First-principles data

| Crystal | Symmetry | Case | Method | Distance of the lowest-energy site from the dislocation core centre, charge state 0 [angstrom] | Percentage excess in Voronoi volume, in the pristine core, at its preferred site in charge state 0 [%] |
|---|---|---|---|---|---|
| silicon carbide | P63mc | C vacancy at the C-core 30° Shockley partial in the basal plane, 4H polytype, Burgers vector 1/3⟨1-100⟩, line along ⟨11-20⟩, glide plane (0001), core structure: glide set, with its core atoms paired along the line, one defect per 12.3 Å of line | r2SCAN | 0.5 | -3.6 |